DFT results

At the DD-PBE0 level, fluorine interstitial (F_i) in amorphous Ga-Zn oxide with Ga:Zn = 5:1 (fluoride site at q = -1, F–Ga bond lengths 1.93 and 2.18 Å, Fermi level at the CBM, referenced to ½F2) (remark: a learned potential made the glass; not checked against measurements; one site in one model) shows a formation energy (charge -1) of -4.09 eV.

At the HSE06 (relaxed in HSE06) level, one added water molecule (whole or as two hydroxyls) in amorphous In-Ga oxide (In:Ga = 2:1) (at a site beside a void where it rests at charge 0 as two hydroxyls, with O bonded to In at 2.12 Å, In at 2.27 Å, In at 2.50 Å, and O bonded to Ga at 1.99 Å, In at 2.12 Å, Fermi level at the conduction band minimum, against water vapour) (remark: a learned potential made the glass; not checked against measurements, and a related check on crystals missed; without dispersion; one site in one model) shows a formation energy (charge 0) of -1.10 eV.

At the DFT-HSE06 level, a substitutional fluorine impurity (F_O) in an amorphous oxide of In and Zn in the atomic ratio 1:5 (n-type limit (EF at the CBM), ½F2 and ½O2 reservoirs, O site with pre-defect bonds Zn–O 2.02, 2.04, 2.05 Å and In–O 2.30 Å) (remark: a learned potential made the glass; not checked against measurements; one site in one model) shows a formation energy (charge +1) of -1.03 eV.

According to rev-vdW-DF2, adsorbed SiBrCH3 on the silicon-terminated (210) surface of TiSi (indexed with b < c < a) (remark: this method missed its lab check) has a formation energy (against CH4(g), SiH4(g), HBr(g) and H2(g)) of -1.56 eV.

At the rev-vdW-DF2 level, the SiH3SiH adsorbate on a Sc/Si-terminated ScSi(010) slab (bulk axes c < a < b) (remark: this method missed its lab check) shows a formation energy (against SiH4(g) and H2(g)) of -1.46 eV.

According to RPBE//rev-vdW-DF2, CH3CC adsorbed on Si-terminated TaSi2(10-12) (remark: the same calculation in rev-vdW-DF2 missed its lab check) has a formation energy (against CH4(g) and H2(g)) of 3.60 eV.

At the HISS level, interstitial C near the interface of SiO2 on 4H-SiC(1-100) (0.1 Å into the amorphous SiO2 from interface 1, bonded to 1 C + 1 O + 1 Si at charge +2, bonded to 1 C + 3 Si at charge -2, Fermi level at the VBM of 4H-SiC, against graphite) (remark: one site in one model; includes a wider rearrangement of the stack; not checked against measurements) shows a formation energy (charge 0) of 3.60 eV.

At the RPBE//rev-vdW-DF2 level, adsorbed PF2 on Co(0001) (remark: the same calculation in rev-vdW-DF2 missed its lab check) shows a formation energy (against HF(g), PH3(g) and H2(g)) of -1.44 eV.

According to r2SCAN+rVV10//rev-vdW-DF2, BN(C(CH3)(NCH3))(CH3) adsorbed on Ru(10-11) (remark: the same calculation in rev-vdW-DF2 missed its lab check) has a formation energy (against BH3(g), NH3(g), CH4(g) and H2(g)) of 0.15 eV.

At the RPBE//rev-vdW-DF2 level, Mo(N(CH3)2) adsorbed on Si-terminated tetragonal MoSi2(112) (remark: the same calculation in rev-vdW-DF2 missed its lab check) shows a formation energy (against Mo(s), CH4(g), NH3(g) and H2(g)) of 1.87 eV.

At the DD-PBE0 level, interstitial F in amorphous In-Ga-Zn oxide (In:Ga:Zn = 2:3:1) (at a site where it rests at charge -1 as a fluoride ion, with F bonded to In at 2.22 Å, In at 2.29 Å, Fermi level at the conduction band minimum, against ½F2) (remark: a learned potential made the glass; not checked against measurements; one site in one model) shows a formation energy (charge -1) of -4.03 eV.

At the HISS level, a single water molecule incorporated molecularly or as two hydroxyl groups in amorphous indium gallium zinc oxide (In:Ga:Zn = 1:1:4) (at a site beside a void where it rests at charge 0 as two hydroxyls, with O bonded to Zn at 1.97 Å, Zn at 1.98 Å, Zn at 2.00 Å, and O bonded to Zn at 1.88 Å, Zn at 2.10 Å, Ga at 2.14 Å, Fermi level at the conduction band minimum, against water vapour) (remark: a learned potential made the glass; not checked against measurements, and a related check on crystals missed; without dispersion; one site in one model) shows a formation energy (charge 0) of -1.63 eV.

According to rev-vdW-DF2, cyclic C(CH3)N(CH3)SiHN(CH3) adsorbed on the Ir(111) surface (remark: this method missed its lab check) has a formation energy (against CH4(g), NH3(g), SiH4(g) and H2(g)) of 0.75 eV.

At the RPBE//rev-vdW-DF2 level, atomic H adsorbed on Al-terminated RuAl(100) precovered with 22.3 Ru per nm² (1.07 nm² cell) (remark: the same calculation in rev-vdW-DF2 missed its lab check on clean surfaces; the surface itself rearranges; the layer rearranges into a lower form than its reference; the layer is metastable) shows a formation energy (against H2(g)) of -0.26 eV and a change in adsorption energy from the clean surface (positive if weaker) of -0.10 eV.

According to rev-vdW-DF2, adsorbed CH3CCHC(CH3)O on Mo(110) (remark: this method missed its lab check) has a formation energy (against CH4(g), H2O(g) and H2(g)) of 2.28 eV.

According to HISS, molecular O2 at an interstitial site in a-InGaZnO4 (EF = EC, O2 gas reference, site bordering a void, molecular O2 with S = 1 for q = 0, O–In bond length 2.62 Å, other O without metal bonds) (remark: a learned potential made the glass; not checked against measurements, and a related check on crystals missed; without dispersion; one site in one model; includes a lasting rearrangement of the glass) has a formation energy (charge -2) of -1.38 eV.

At the RPBE//rev-vdW-DF2 level, acac adsorbed on Ni(111) (acac: acetylacetonate) (remark: the same calculation in rev-vdW-DF2 missed its lab check) shows a formation energy (against CH4(g), H2O(g) and H2(g)) of 6.91 eV.

According to r2SCAN+rVV10//rev-vdW-DF2, CH3NC(CH2)NCH2 on Si-terminated MnP-type RhSi(011), axes b < a < c (remark: the same calculation in rev-vdW-DF2 missed its lab check) has a formation energy (against CH4(g), NH3(g) and H2(g)) of 4.86 eV.

According to RPBE//rev-vdW-DF2, P2/IrSi(011), Si-terminated, axes b < a < c (remark: the same calculation in rev-vdW-DF2 missed its lab check) has a formation energy (against PH3(g) and H2(g)) of -1.40 eV.

At the DFT-HSE06 level, a substitutional chlorine impurity (Cl_O) in an amorphous oxide of In and Ga in the atomic ratio 1:1 (O site originally coordinated by two Ga (1.98, 2.04 Å) and two In (2.16, 2.54 Å), Fermi level at the CBM, relative to ½Cl2 and ½O2) (remark: a learned potential made the glass; not checked against measurements; one site in one model; in a larger cell the conduction band may take its electrons) shows a formation energy (charge -1) of 4.20 eV.

At the RPBE//rev-vdW-DF2 level, CH2OH/CoAl(110) with mixed Al/Co termination (remark: the same calculation in rev-vdW-DF2 missed its lab check) shows a formation energy (against CH4(g), H2O(g) and H2(g)) of 1.67 eV.

According to RPBE//rev-vdW-DF2, adsorbed CF3C(O)CC(CF)O on Cu(111) (remark: the same calculation in rev-vdW-DF2 missed its lab check) has a formation energy (against H2O(g), CH4(g), HF(g) and H2(g)) of 13.62 eV.

According to RPBE//rev-vdW-DF2, cyclo[CCHCHCHCHCH] adsorbed on Rh(111) (remark: the same calculation in rev-vdW-DF2 missed its lab check) has a formation energy (against CH4(g) and H2(g)) of 7.46 eV.

At the optB88-vdW//rev-vdW-DF2 level, CH3CO/CoSi2(110) with mixed Co/Si termination (remark: the same calculation in rev-vdW-DF2 missed its lab check) shows a formation energy (against CH4(g), H2O(g) and H2(g)) of 1.35 eV.